Simulation summary

formula  space group  system  theory  result
hexagonal VTaCN  P-6m2  -  DFT-PBEsol  resistivity times mean free path, ρλ (mean over directions) 8.306 10⁻¹⁶ Ω m²; resistivity times mean free path, ρλ (in the basal plane) 12.08 10⁻¹⁶ Ω m²; resistivity times mean free path, ρλ (along c) 5.112 10⁻¹⁶ Ω m²; Poisson's ratio (Hill average) 0.332; longitudinal speed of sound in a polycrystal 6.642 km/s; transverse speed of sound in a polycrystal 3.332 km/s
rhombohedral SrIrNiZn  R3m  -  DFT-PBEsol  resistivity times mean free path, ρλ (mean over directions) 16.84 10⁻¹⁶ Ω m²; resistivity times mean free path, ρλ (in the basal plane) 12.76 10⁻¹⁶ Ω m²; resistivity times mean free path, ρλ (along c) 46.93 10⁻¹⁶ Ω m²; Poisson's ratio (Hill average) 0.323; longitudinal speed of sound in a polycrystal 3.873 km/s; transverse speed of sound in a polycrystal 1.982 km/s
tetragonal TiNbGa2  P4/mmm  -  DFT-PBEsol  resistivity times mean free path, ρλ (mean over directions) 11.26 10⁻¹⁶ Ω m²; resistivity times mean free path, ρλ (in the basal plane) 11.92 10⁻¹⁶ Ω m²; resistivity times mean free path, ρλ (along c) 10.14 10⁻¹⁶ Ω m²; Poisson's ratio (Hill average) 0.317
RuRh2Ag  P4/mmm  -  DFT-PBEsol  resistivity times mean free path, ρλ (mean over directions) 6.206 10⁻¹⁶ Ω m²; resistivity times mean free path, ρλ (in the basal plane) 5.264 10⁻¹⁶ Ω m²; resistivity times mean free path, ρλ (along c) 9.660 10⁻¹⁶ Ω m²; Poisson's ratio (Hill average) 0.281; longitudinal speed of sound in a polycrystal 5.678 km/s; transverse speed of sound in a polycrystal 3.133 km/s
rhombohedral SrAu2In  R-3m  -  DFT-PBEsol  resistivity times mean free path, ρλ (mean over directions) 11.73 10⁻¹⁶ Ω m²; resistivity times mean free path, ρλ (in the basal plane) 9.632 10⁻¹⁶ Ω m²; resistivity times mean free path, ρλ (along c) 20.77 10⁻¹⁶ Ω m²; Poisson's ratio (Hill average) 0.306; longitudinal speed of sound in a polycrystal 2.862 km/s; transverse speed of sound in a polycrystal 1.514 km/s
NiZn3  I4/mmm  on the lattice of NiAu3  DFT-r2SCAN  resistivity times mean free path, ρλ (mean over directions) 9.075 10⁻¹⁶ Ω m²; resistivity times mean free path, ρλ (in the basal plane) 8.783 10⁻¹⁶ Ω m²; resistivity times mean free path, ρλ (along c) 9.722 10⁻¹⁶ Ω m²
tetragonal Zr2MoAu  P4/mmm  -  DFT-PBEsol  resistivity times mean free path, ρλ (mean over directions) 10.29 10⁻¹⁶ Ω m²; resistivity times mean free path, ρλ (in the basal plane) 10.79 10⁻¹⁶ Ω m²; resistivity times mean free path, ρλ (along c) 9.402 10⁻¹⁶ Ω m²; Poisson's ratio (Hill average) 0.381; longitudinal speed of sound in a polycrystal 4.435 km/s; transverse speed of sound in a polycrystal 1.948 km/s
tetragonal ScAu2Sb  P4/mmm  -  DFT-PBEsol  resistivity times mean free path, ρλ (mean over directions) 11.97 10⁻¹⁶ Ω m²; resistivity times mean free path, ρλ (in the basal plane) 14.45 10⁻¹⁶ Ω m²; resistivity times mean free path, ρλ (along c) 8.907 10⁻¹⁶ Ω m²; Poisson's ratio (Hill average) 0.385; longitudinal speed of sound in a polycrystal 3.552 km/s; transverse speed of sound in a polycrystal 1.538 km/s